Calculated properties

At the PBEsol level, ordered Ga0.75Al0.25As0.5P0.5 (space group Cmm2) shows a ΔH_f of -0.39 eV atom⁻¹. According to PET-OMAD-S (machine-learned potential), AgTl3As2Se2 (space group P-4m2) has a modulus of rigidity (Hill average) of 16.74 GPa, a polycrystalline Young's modulus (Hill) of 44.81 GPa, an elastic stiffness c11 of 75.48 GPa, an elastic stiffness c12 of 25.68 GPa, an elastic stiffness c13 of 39.28 GPa and an elastic stiffness c33 of 57.60 GPa. At the HSE06 level, Ta3V2CN4 (space group P3m1) shows a computed VBM–CBM gap of 0.00 eV. According to PBEsol, TiTa2Mn (space group P4/mmm) has an average DOS within approximately ±0.2 eV of the Fermi level of 1.013 states/eV per atom, an average Fermi velocity of 3.972 10⁵ m/s, a modulus of rigidity (Hill average) of 78.75 GPa, a polycrystalline Young's modulus (Hill) of 208.4 GPa, an elastic stiffness c11 of 358.0 GPa and an elastic stiffness c12 of 118.5 GPa. At the r2SCAN level, Tl2BiOF5 (space group I4mm) (remark: without LO-TO splitting) shows a highest Γ-point phonon frequency of 670 1/cm. At the SevenNet-0+D3(BJ) (machine-learned potential) level, ordered In0.6Al0.4As0.4Sb0.6 (space group R3m) shows an average volume per atom of 29.6 Å^3/atom. According to rVV10, LaSeAt (space group R-3m) has a largest normal-mode wavenumber at the simulation cell's Brillouin-zone center of 171.7 1/cm. At the HSE06+D3(BJ) level, ScV3O4Cl4 (space group Fmm2) (remark: doubtful: it includes the strain energy of another functional's geometry) shows a formation energy referenced to the Pmmn phases of ScOCl and VOCl of 6.179 meV atom⁻¹. According to SG4, R-diniobium pentoxide (-1% [001] uniaxial strain) has a ⟨ε_∞⟩ of 5.242 and a static refractive index n(0) averaged over directions of 2.290. When unstrained Nb2O5 (B, C2/c) is measured, the refractive index is 2.64 (at 632.8 nm). At the r2SCAN+SOC level, CaMgAu2Ga (space group I-4m2) shows an average DOS within approximately ±0.2 eV of the Fermi level of 0.451 states/eV per atom. According to rVV10, PtBr2ClI (space group C2/m) has a ΔH_f of -0.58 eV atom⁻¹. At the HSE06 level, Li4CuNBr2 (space group Immm) shows an average volume per atom of 17.3 Å^3/atom. According to optB88-vdW, BaSrAuGe (space group R3m) has an average DOS within approximately ±0.2 eV of the Fermi level of 0.886 states/eV per atom and an average Fermi velocity of 2.489 10⁵ m/s. According to PBEsol, Sc2SnC (space group R-3m) has a Poisson's ratio (Voigt–Reuss–Hill average) of 0.233, a polycrystalline longitudinal sound velocity of 5.997 km/s, a polycrystalline shear wave velocity of 3.538 km/s and a Θ_D (elastic) of 447.0 K. At the PET-MAD-S 1.6 (machine-learned potential) level, In2AlAs2Sb (space group I-4m2) shows an incompressibility of 56 GPa. At the PBEsol level, Mn3Ga (space group Fm-3m) shows a lowest ω_opt(Γ) (< 0 if imaginary) of 133.3 1/cm.